HSE predicts that monoclinic Ag<sub>2</sub>B<sub>2</sub>Se<sub>3</sub>S (001) [C2] (outermost layer Se, subsurface B, from the bulk band edges) has an electron affinity of 3.5 eV.
r²SCAN+rVV10 gives tetragonal Mg<sub>2</sub>CdZnSe<sub>4</sub> (110) [I-42m] (outermost layer CdZnSe<sub>2</sub>, subsurface Se, from the bulk band edges) an electron affinity of 4.3 eV.
r²SCAN gives the (100) surface of Ba2ZnWO6 [Fm-3m] (ending in O over 2 Ba, from the bulk band edges) an electron affinity of 0.7 eV.
HSE predicts that a (001) slab of monoclinic disodium cyanamide (Na<sub>2</sub>CN<sub>2</sub>) [C2/m] (outermost layer Na, subsurface N, from the bulk band edges) has an electron affinity of -0.6 eV.